Simulation summary

compound, symmetry, theory, remark, highest zone-center phonon [cm-1]
Cu1 Ni1 Si1 Sr1, "R3m, #160", PBEsol, without LO-TO splitting, 358
Ge2 Ru1 Zr2, "P4/mbm, #127", PET-MAD-S 1.6 (machine-learned potential), without LO-TO splitting, 274